At the rVV10 level, RhInBr₆ (#5) (remark: doubtful) shows a hole conductivity effective mass (directional harmonic mean) of 1.813 m_0.

According to rev-vdW-DF2, Ge₂Bi₂S₂Te₃ (#160) has a hole conductivity effective mass (directional harmonic mean) of 0.881 m_0.